DFT results

compound, space group, case, functional, result
Sn₂Cd₂SeTe₃, Pmm2, -, rev-vdW-DF2, ΔH_f -0.33 eV atom⁻¹
Ga₄Al₂P₅As, Cm, under biaxial strain of +2% in the (001) plane, HSE06@PBE, computed VBM–CBM gap 1.87 eV
Ag₂In₄Sn, I4mm, under biaxial strain of +1.6% in the (100) plane, PBEsol, "DOS within ~0.2 eV of E_F 0.444 states/eV per atom; energy relative to the unstrained structure 2.587 meV atom⁻¹; average in-plane normal stress (+ tensile, − compressive) 1.117 GPa"
WGeSiO₆, P2, external pressure of 3 GPa, LDA, computed smallest direct gap 2.541 eV
HfAlN, Pmn2₁, -, PBEsol, mean atomic volume 13.0 Å3/atom
RhPt, R3̄m, under biaxial strain of -4.5% in the (101̄0) plane, PBE, "DOS within ~0.2 eV of E_F 1.445 states/eV per atom; mean Fermi speed 4.594 10⁵ m/s; energy relative to the unstrained structure 82.53 meV atom⁻¹; average in-plane normal stress (+ tensile, − compressive) -20.58 GPa"
Co2AsI, -, "sheet, on the lattice of Fe2AsI", PW91, DOS within ~0.2 eV of E_F 1.010 states/eV per atom
ScGaAlN₃, P3m1, -, PBE, mean atomic volume 9.9 Å3/atom